r2SCAN predicts that a (0001)-oriented α-Si₃N₄ surface (3 N termination above 3 Si, from the bulk band edges) has an electron affinity χ of 1.83 eV. When Si3N4 (amorphous) is measured, the electron affinity is 2.1 eV.

r2SCAN predicts that the (10-10) surface of URhIn (P-62m) (ending in half a plane of URhIn over In) has a mean in-plane tensile surface stress of 1.8 N/m.